formula  symmetry  theory  volume [Å³/atom]
Hf3Sn3N8  R-3m  MACE-MPA-0 (machine-learned potential)  13.5